DFT results

Within r2SCAN, HoNiBi [F-43m] is found to have an average volume per atom of 22 Å3/atom. CaCO3·H2O [P31, trigonal] was studied in r2SCAN+rVV10, where its bulk modulus B equals 58 GPa. Ni3PdZn4 [R-3m] was studied in r2SCAN, where its colour parameter L* equals 78, its a* (CIELAB colour) equals 0.00, its b* equals 8 and its CIELAB chroma C* equals 8. Within r2SCAN, CaIrPtGe2 [I-4m2, tetragonal] is found to have an average volume per atom of 18 Å3/atom. Within r2SCAN, Rh4Ge3As [Pm] is found to have a nearest-neighbour bond length d(Rh–As) of 2.45 Å and a nearest-neighbour bond length d(Rh–Ge) of 2.45 Å. HoRuSi [Pnma] was studied in r2SCAN, where its σ_abs/V for a small spherical nanoparticle in water at λ = 400–700 nm equals 13 μm²/μm³ and its σ_abs/V for a small spherical nanoparticle in water at λ = 700–1350 nm equals 5.7 μm²/μm³. Within r2SCAN+rVV10, C8H5NO4 [Pna21, orthorhombic] is found to have an electron mass parallel to the c-axis of 2.3 m₀ and an electron effective mass along b of 7.2 m₀. Within r2SCAN+rVV10 shifted to the HSE06 gap, Na2AgBr2Cl [I4/mmm, tetragonal] is found to have a long-wavelength limit of the optical refractive index n_∞ of 1.81, an ion-clamped dielectric constant of 3.29, a real refractive index (589 nm) of 1.85, a long-wavelength refractive-index anisotropy of 0.024, a birefringence value (Δn) at λ = 589 nm of 0.024 and an Abbe no. of 31.